Simulation summary

Crystal	Space group	Method	Hole density of states mass [m_e]	Effective density of valence states at 300 K [per cm³]	Distance to the next valence band [eV]
InSnF3	Cmc21	r²SCAN+rVV10	5.6	3.3e+20	0.00
Pb8O5(PO4)2	C2/m, #12	r²SCAN+rVV10	6.4	4.1e+20	0.00